crystal	system	method	remark	Fermi energy above the conduction band edge for jellium doping of the pure host to the same electron density [eV]
BAs:Si (F-43m, [Si] = 2.3×10²¹ cm⁻³, 6.25% of the B sublattice)	periodic array of neutral dopants, at the undoped r2SCAN lattice, no spin-orbit coupling	TASK on r2SCAN geometries	not checked against measurements	0.468
sulfur-doped cubic BN (space group F-43m), 3.12% N-site substitution, 2.7×10²¹ cm⁻³	periodic array of neutral dopants, at the undoped r2SCAN lattice, no spin-orbit coupling	TASK on r2SCAN geometries	not checked against measurements	0.790